DFT results

When the reaction Si-O-H* + Sn(NMe2)4 → Si-O-Sn(NMe2)3* + HNMe2 (next cycle's ligand exchange; following O-H* + SiCl4 → O-SiCl3* + HCl and then O-SiCl3* + H2O → O-SiCl2(OH)* + HCl and then O-SiCl2(OH)* + H2O → O-SiCl(OH)2* + HCl and then O-SiCl(OH)2* + H2O → O-Si(OH)3* + HCl; the grafted Si is bonded to one O of the surface) on (101) face of α-cristobalite (SiO$_2$) bearing 4.9 single silanols (≡Si–OH) per square nanometre (1.63 nm² supercell) is calculated with r2SCAN+rVV10, the slab HOMO energy vs. vacuum after reaction (any gas-phase product removed) is -5.27 eV, the slab ε$_{LUMO}$ referenced to the vacuum level (after the step, any evolved gas removed) is -1.69 eV and the μ$_{after}$ − μ$_{before}$ for the surface in this step (per cell, outward component, without any gaseous product) is 0.61 e Å.